Calculated properties

| crystal | symmetry | case | method | remark | result |
|---|---|---|---|---|---|
| monoclinic Ag<sub>2</sub>MgSe<sub>3</sub>SiTe | Cm | Cm order with 50% unlike pairs | vdW-DF-C09 | doubtful: it includes the strain energy of another functional's geometry | configurational energy relative to the ordered Cm structure containing 67% unlike pairs 79.11 meV atom⁻¹ |
| W2ReS4Te2 | #156 | - | rev-vdW-DF2 | - | ΔE<sub>f</sub> -0.5 eV/atom |